Calculated properties

Crystal; Case; Method; Remark; Initial-state Ga 1s binding energy relative to the average for gallium in the defect-free film [eV]; Initial-state Ga 1s core-level binding energy shift relative to the same atom in the defect-free structure [eV]
amorphous InGaZnO4 (cooled at 3 K/ps); "Ga atom (bonded to 4 O; 3.30 Å from the defect) at interstitial H (charge -1; as H on metal; nearest metals Zn at 1.7 Å, Ga at 1.8 Å, Ga at 3.0 Å, Zn at 3.3 Å and Ga at 3.3 Å)"; DFT-r2SCAN; "not checked against measurements; a learned potential made the glass; usually not the lowest form at this charge; includes a lasting rearrangement of the glass; without the cell's charged background, about 0.2 eV higher per unit of positive charge; with the core hole its sign may differ"; -0.45; -0.15
amorphous-phase Ga₂O₃; "Ga atom (neighbours O at 1.87, 1.88, 1.92, 1.94 and 2.22 Å; nearest metal Ga at 2.81 Å; 2.31 Å from the defect) at an O vacancy (charge +2; the missing O was bonded to 3 Ga; nearest metals Ga at 2.2 Å, Ga at 2.3 Å, Ga at 2.7 Å, Ga at 3.3 Å and Ga at 3.8 Å)"; DFT-r2SCAN; "not checked against measurements; a learned potential made the glass; without the cell's charged background, about 0.2 eV higher per unit of positive charge; with the core hole its sign may differ"; 0.58; 0.67
amorphous indium gallium zinc oxide with an atomic ratio of In:Ga:Zn = 1:1:2; "Ga atom (bonded to 4 O; 3.75 Å from the defect) at an O vacancy holding one H (charge -1; as H on metal; the missing O was bonded to 2 Ga and 1 Zn; nearest metals In at 1.8 Å, Zn at 2.1 Å, Ga at 2.7 Å, In at 3.0 Å and Ga at 3.1 Å)"; DFT-r2SCAN; "not checked against measurements; a learned potential made the glass; it may ionize in a larger cell; metals trap two of the electrons, and in HSE06 such forms are almost never as stable as charge +1; without the cell's charged background, about 0.2 eV higher per unit of positive charge; with the core hole its sign may differ"; -0.13; 0.08
amorphous gallium-zinc oxide (2:1 Ga:Zn); "Ga atom (with a share of the trapped electrons; neighbours O at 1.94, 1.94 and 2.23 Å; H at 1.76 Å; nearest metal Ga at 2.50 Å; 1.74 Å from the defect) at an O vacancy holding one H (charge -1; as H on metal; the missing O was bonded to 2 Ga and 2 Zn; nearest metals Ga at 1.1 Å, Ga at 1.7 Å, Zn at 2.5 Å, Ga at 3.2 Å and Zn at 3.4 Å)"; DFT-r2SCAN; "not checked against measurements; a learned potential made the glass; metals trap two of the electrons, and in HSE06 such forms are almost never as stable as charge +1; includes a lasting rearrangement of the glass; without the cell's charged background, about 0.2 eV higher per unit of positive charge; with the core hole its sign may differ"; 0.17; 0.35
amorphous gallium-zinc oxide (1:1 Ga:Zn); "Ga atom (bonded to 4 O; 3.09 Å from the defect) at an O vacancy holding two H (charge +2; as one H on metal and a hydroxyl; the missing O was bonded to 2 Ga and 2 Zn; nearest metals Ga at 1.8 Å, Zn at 2.6 Å, Zn at 2.9 Å, Ga at 3.0 Å and Zn at 3.1 Å)"; DFT-r2SCAN; "not checked against measurements; a learned potential made the glass; without the cell's charged background, about 0.2 eV higher per unit of positive charge; with the core hole its sign may differ"; 0.23; -0.08
amorphous indium-gallium oxide (1:5 In:Ga); "Ga atom (bonded to 4 O; 3.79 Å from the defect) at an O vacancy (charge 0; the missing O was bonded to 3 Ga; nearest metals Ga at 1.5 Å, Ga at 1.8 Å, Ga at 2.1 Å, Ga at 3.2 Å and Ga at 3.5 Å)"; DFT-r2SCAN; "not checked against measurements; a learned potential made the glass; with the core hole its sign may differ"; -0.04; 0.02
amorphous In-Ga-Zn oxide (In:Ga:Zn = 3:2:1); "Ga atom (bonded to 5 O; 3.50 Å from the defect) at an O vacancy (charge 0; the missing O was bonded to 2 In and 2 Ga; nearest metals In at 1.9 Å, Ga at 2.2 Å, In at 2.3 Å, Ga at 2.4 Å and In at 2.9 Å)"; DFT-r2SCAN; "not checked against measurements; a learned potential made the glass; with the core hole its sign may differ"; -0.24; -0.07
amorphous gallium-zinc oxide (1:2 Ga:Zn); "Ga atom (bonded to 4 O; 3.08 Å from the defect) at an O vacancy (charge 0; the missing O was bonded to 1 Ga and 2 Zn; nearest metals Ga at 1.5 Å, Zn at 1.6 Å, Zn at 2.0 Å, Ga at 3.1 Å and Zn at 3.6 Å)"; DFT-r2SCAN; "not checked against measurements; a learned potential made the glass; with the core hole its sign may differ"; 0.03; -0.14
amorphous indium gallium zinc oxide with an atomic ratio of In:Ga:Zn = 1:4:1; "Ga atom (bonded to 5 O; 3.62 Å from the defect) at an O vacancy (charge +2; the missing O was bonded to 2 In and 1 Ga; nearest metals Ga at 2.2 Å, In at 2.5 Å, In at 2.6 Å, Ga at 3.1 Å and In at 3.4 Å)"; DFT-r2SCAN; "not checked against measurements; a learned potential made the glass; without the cell's charged background, about 0.2 eV higher per unit of positive charge; with the core hole its sign may differ"; 0.41; 0.15
amorphous In-Ga-Zn oxide (In:Ga:Zn = 1:2:1); "Ga atom (bonded to 4 O; 2.84 Å from the defect) at interstitial H (charge -1; as a hydroxyl; nearest metals Ga at 2.3 Å, Zn at 2.3 Å, In at 2.6 Å, Ga at 2.8 Å and Ga at 3.0 Å)"; DFT-r2SCAN; "not checked against measurements; a learned potential made the glass; it may ionize in a larger cell; metals trap two of the electrons, and in HSE06 such forms are almost never as stable as charge +1; without the cell's charged background, about 0.2 eV higher per unit of positive charge; with the core hole its sign may differ"; -0.14; 0.14
amorphous In-Ga oxide (In:Ga = 1:1); "Ga atom (bonded to 4 O; 3.34 Å from the defect) at interstitial H (charge -1; as a hydroxyl; nearest metals In at 2.6 Å, In at 2.7 Å, Ga at 2.8 Å, In at 2.8 Å and In at 3.0 Å)"; DFT-r2SCAN; "not checked against measurements; a learned potential made the glass; the structure isn't a minimum in HSE06; metals trap two of the electrons, and in HSE06 such forms are almost never as stable as charge +1; includes a lasting rearrangement of the glass; without the cell's charged background, about 0.2 eV higher per unit of positive charge; with the core hole its sign may differ"; -0.05; -0.12
amorphous In-Ga-Zn oxide (In:Ga:Zn = 1:1:4); "Ga atom (bonded to 4 O; 3.37 Å from the defect) at interstitial H (charge -1; as a hydroxyl; nearest metals Zn at 2.2 Å, Zn at 2.4 Å, Zn at 2.4 Å, Ga at 2.6 Å and In at 2.9 Å)"; DFT-r2SCAN; "not checked against measurements; a learned potential made the glass; it may ionize in a larger cell; metals trap two of the electrons, and in HSE06 such forms are almost never as stable as charge +1; without the cell's charged background, about 0.2 eV higher per unit of positive charge; with the core hole its sign may differ"; -0.97; -0.42
amorphous In-Ga-Zn oxide (In:Ga:Zn = 3:1:2); "Ga atom (bonded to 4 O; 3.76 Å from the defect) at an O vacancy holding one H (charge +1; as H on metal; the missing O was bonded to 4 In; nearest metals In at 2.0 Å, In at 2.3 Å, In at 2.4 Å, In at 2.4 Å and In at 3.4 Å)"; DFT-r2SCAN; "not checked against measurements; a learned potential made the glass; the structure isn't a minimum in HSE06; includes a lasting rearrangement of the glass; without the cell's charged background, about 0.2 eV higher per unit of positive charge; with the core hole its sign may differ"; -0.02; -0.27
amorphous gallium-zinc oxide (5:1 Ga:Zn); "Ga atom (bonded to 4 O; 3.47 Å from the defect) at an O vacancy holding one H (charge -1; as H on metal; the missing O was bonded to 3 Ga; nearest metals Ga at 1.5 Å, Ga at 1.7 Å, Ga at 1.9 Å, Ga at 3.3 Å and Ga at 3.5 Å)"; DFT-r2SCAN; "not checked against measurements; a learned potential made the glass; metals trap two of the electrons, and in HSE06 such forms are almost never as stable as charge +1; without the cell's charged background, about 0.2 eV higher per unit of positive charge; with the core hole its sign may differ"; -0.48; -0.04
amorphous indium gallium zinc oxide with an atomic ratio of In:Ga:Zn = 2:1:1; "Ga atom (bonded to 4 O; 3.45 Å from the defect) at an O vacancy holding one H (charge -1; as H on metal; the missing O was bonded to 2 In and 1 Ga; nearest metals Ga at 1.5 Å, In at 1.7 Å, In at 2.3 Å, Ga at 3.8 Å and In at 3.9 Å)"; DFT-r2SCAN; "not checked against measurements; a learned potential made the glass; metals trap two of the electrons, and in HSE06 such forms are almost never as stable as charge +1; without the cell's charged background, about 0.2 eV higher per unit of positive charge; with the core hole its sign may differ"; 0.11; -0.02
amorphous indium gallium zinc oxide with an atomic ratio of In:Ga:Zn = 1:3:2; "Ga atom (neighbours O at 1.84, 1.85 and 1.90 Å; H at 1.53 Å; nearest metal Ga at 2.83 Å; 1.53 Å from the defect) at an O vacancy holding one H (charge -1; as H on metal; the missing O was bonded to 3 Ga; nearest metals Ga at 1.6 Å, Ga at 1.8 Å, Ga at 2.1 Å, Ga at 3.4 Å and Ga at 3.6 Å)"; DFT-r2SCAN; "not checked against measurements; a learned potential made the glass; metals trap two of the electrons, and in HSE06 such forms are almost never as stable as charge +1; without the cell's charged background, about 0.2 eV higher per unit of positive charge; with the core hole its sign may differ"; -0.40; -0.48
amorphous indium-gallium oxide (3:1 In:Ga); "Ga atom (bonded to 4 O; 3.76 Å from the defect) (the higher in shift of 2 such) at interstitial H (charge -1; as H on metal; nearest metals In at 1.9 Å, In at 2.0 Å, In at 3.2 Å, In at 3.4 Å and In at 3.5 Å)"; DFT-r2SCAN; "not checked against measurements; a learned potential made the glass; usually not the lowest form at this charge; without the cell's charged background, about 0.2 eV higher per unit of positive charge; with the core hole its sign may differ"; -0.24; 0.02
amorphous indium gallium zinc oxide with an atomic ratio of In:Ga:Zn = 1:3:6; "Ga atom (with a share of the trapped electrons; neighbours O at 1.84, 1.90 and 1.90 Å; nearest metal Ga at 2.34 Å; 2.94 Å from the defect) at interstitial H (charge -1; as a hydroxyl; nearest metals Ga at 2.4 Å, Zn at 2.5 Å, Zn at 2.6 Å, Zn at 2.7 Å and Ga at 2.9 Å)"; DFT-r2SCAN; "not checked against measurements; a learned potential made the glass; metals trap two of the electrons, and in HSE06 such forms are almost never as stable as charge +1; includes a lasting rearrangement of the glass; without the cell's charged background, about 0.2 eV higher per unit of positive charge; with the core hole its sign may differ"; 0.03; -0.34
amorphous indium gallium zinc oxide with an atomic ratio of In:Ga:Zn = 5:1:6; "Ga atom (with a share of the trapped electrons; neighbours O at 1.82, 1.91, 2.02 and 2.03 Å; nearest metal In at 2.85 Å; 1.67 Å from the defect) at an O vacancy (charge 0; the missing O was bonded to 1 In, 1 Ga and 2 Zn; nearest metals Ga at 1.7 Å, In at 1.8 Å, Zn at 1.9 Å, Zn at 2.8 Å and Zn at 2.9 Å)"; DFT-r2SCAN; "not checked against measurements; a learned potential made the glass; with the core hole its sign may differ"; 0.19; 0.39
amorphous In-Ga oxide (In:Ga = 1:2); "Ga atom (neighbours O at 1.81, 1.84, 1.93 and 2.14 Å; H at 1.72 Å; nearest metal Ga at 2.78 Å; 1.72 Å from the defect) at an O vacancy holding one H (charge +1; as H on metal; the missing O was bonded to 4 Ga; nearest metals Ga at 1.8 Å, Ga at 2.0 Å, Ga at 2.2 Å, Ga at 2.2 Å and Ga at 3.3 Å)"; DFT-r2SCAN; "not checked against measurements; a learned potential made the glass; without the cell's charged background, about 0.2 eV higher per unit of positive charge; with the core hole its sign may differ"; 0.11; 0.16
amorphous indium gallium zinc oxide with an atomic ratio of In:Ga:Zn = 5:1:3; "Ga atom (bonded to 4 O; 2.88 Å from the defect) at an O vacancy holding two H (charge +2; as one H on metal and a hydroxyl; the missing O was bonded to 2 In and 1 Zn; nearest metals In at 2.0 Å, In at 2.1 Å, Zn at 2.3 Å, In at 3.2 Å and Zn at 3.3 Å)"; DFT-r2SCAN; "not checked against measurements; a learned potential made the glass; without the cell's charged background, about 0.2 eV higher per unit of positive charge; with the core hole its sign may differ"; -0.24; 0.18
amorphous In-Ga-Zn oxide (In:Ga:Zn = 2:1:2); "Ga atom (bonded to 5 O; 2.40 Å from the defect) at an O vacancy holding two H (charge +2; as one H on metal and a hydroxyl; the missing O was bonded to 2 In, 1 Ga and 1 Zn; nearest metals Zn at 1.9 Å, In at 2.2 Å, Ga at 2.4 Å, In at 2.6 Å and Zn at 3.2 Å)"; DFT-r2SCAN; "not checked against measurements; a learned potential made the glass; without the cell's charged background, about 0.2 eV higher per unit of positive charge; with the core hole its sign may differ"; 0.32; 0.37
amorphous indium gallium zinc oxide with an atomic ratio of In:Ga:Zn = 2:3:1; "Ga atom (bonded to 4 O; to 5 O without the defect; 2.30 Å from the defect) at an O vacancy (charge 0; the missing O was bonded to 1 In and 3 Ga; nearest metals In at 1.8 Å, Ga at 2.0 Å, Ga at 2.3 Å, Ga at 2.3 Å and Zn at 3.5 Å)"; DFT-r2SCAN; "not checked against measurements; a learned potential made the glass; with the core hole its sign may differ"; 0.28; 0.24
amorphous indium-gallium oxide (2:1 In:Ga); "Ga atom (bonded to 5 O; 3.83 Å from the defect) at an O vacancy holding two H (charge +2; as one H on metal and a hydroxyl; the missing O was bonded to 4 In; nearest metals In at 2.1 Å, In at 2.2 Å, In at 2.3 Å, In at 2.6 Å and In at 3.6 Å)"; DFT-r2SCAN; "not checked against measurements; a learned potential made the glass; without the cell's charged background, about 0.2 eV higher per unit of positive charge; with the core hole its sign may differ"; -0.15; 0.06